Computed values

We ran r2SCAN on tantalum trialuminide (TaAl3) (I4/mmm) (D022 structure, under a constant hydrostatic pressure of 8 GPa, in tension along [001], other stresses relaxed, stress and strain counted from the hydrostatic state) (remark: past the first instability in r2SCAN) and found that its bond distance r_Ta–Al (bond with the largest elongation, ε_tensile = 32.5%) is 3.319 Å.